First-principles data

1. ScIrGa(101̄0) surface (#189), thickness t = 12.1 Å: r²SCAN mean nearest-neighbour distance 2.608 Å, slab thickness d between the centres of the outermost atoms 10.45 Å, shortest interatomic distance 2.536 Å
2. vanadium aluminum carbide MAX phase (#194), Cl_C center, 1 out of 8: PBEsol+DMFT largest local d moment surviving at long times in the paramagnet 0.208 Bohr magnetons, largest instantaneous d-shell magnetic moment 1.855 Bohr magnetons
3. In₆BiSb₂Se₃ (#12): PBEsol polycrystalline transverse sound velocity 1.910 km s⁻¹, ΘD (elastic) 213.6 K
4. Zr₄AuC₂As (#187), Ta_Zr center (site 2 of 2), 1 out of 16: PET-OMAD-S (machine-learned potential) substitutional energy 0.48 eV
5. Au₅Ag₂In₃(001) surface (#15), thickness t = 10.3 Å: HISS (remark: doubtful: it includes the strain energy of another functional's geometry) surface energy σ 0.83 J m-2
6. NiZnGa (#131), Fe_Ni center, Fe doping level: 25%: PBEsol electronic DOS in a window of about ±0.4 eV centered on the Fermi energy 0.438 states/eV per atom
7. AgIn₁₂Bi₆ (#148): SevenNet-0 (machine-learned potential) (remark: doubtful: it relaxed to a cell whose proportions differ from the given one's by over 8%) elastic constant C44 2.63 GPa, VRH Poisson's ratio 0.467, speed of sound (longitudinal, polycrystalline) 2.110 km s⁻¹, polycrystalline transverse sound velocity 0.528 km s⁻¹, ΘD (elastic) 57.98 K
8. Ge₄Si₇C (#146): r²SCAN unit-cell edge length a 6.491 Å, lattice constant c 18.68 Å
9. La₂Ru₃Fe (#166), V_Ru⁰ center, 24-atom supercell: r²SCAN electronic DOS in a window of about ±0.4 eV centered on the Fermi energy 0.899 states/eV per atom, electron spin polarization in an energy window around EF -19.12 %, total magnetic moment per cell 13.24 Bohr magnetons, maximum local spin moment 3.045 Bohr magnetons
10. Pb7S2Se2Te3 (P-1): HISS+SOC (remark: doubtful: the gap is so narrow that the bands may be inverted) orientationally averaged effective hole mass (harmonic average) 0.051 m₀
11. Pt₂Ni₂CuRu₃ (#107): PBEsol speed of sound (longitudinal, polycrystalline) 5.535 km s⁻¹, polycrystalline transverse sound velocity 2.927 km s⁻¹, ΘD (elastic) 415.7 K
12. AcLaS₄(010) surface (#8), thickness t = 10.3 Å: HSE06 surface energy σ 0.56 J m-2
13. Cu₁₁Ga₃ (#6), Si_Ga center (site 1 of 2), 1 out of 6: OFR2 electronic DOS in a window of about ±0.4 eV centered on the Fermi energy 0.297 states/eV per atom
14. ordered GaTe₀.₅S₀.₅ (#186), nanosheet, 2L: HSE06+D3(BJ) (remark: doubtful) ionization potential (IP) 4.83 eV
15. Rh₂Zn₄GeSi(112̄0) surface (#187), thickness t = 10.2 Å: r2SCAN+SOC (remark: doubtful: the cells may differ in a second way, such as a distortion that only some of them made, so their differences needn't come from the stated change) electronic DOS in a window of about ±0.2 eV centered on the Fermi energy 0.319 states/eV per atom
16. Y₂FeGa₆ (#225): LDA theoretical band gap 0.00 eV